Computed values

body-centered cubic columbium was studied in DFT (PBE), where its lattice constant a equals 3.307 Å, its density equals 8.534 g/cm³, its mean distance to the nearest neighbour equals 2.864 Å and its mean distance from Nb to its 8 nearest neighbours equals 2.864 Å. Experiment gives it a = 3.301 Å (bcc, 298 K) and a density of 8.57 g/cm³ (at STP).
A Bi substitutional on Se (Bi<sub>Se</sub>) in CuRh<sub>2</sub>Se<sub>4</sub> in I4<sub>1</sub>/amd, #141 (1 in 16) was studied in DFT (r2SCAN), where its lattice constant a equals 7.323 Å, its lattice constant c equals 10.33 Å, its mean distance from the doped site to its 4 nearest neighbours equals 2.658 Å and its change in volume per atom equals 1.243 %.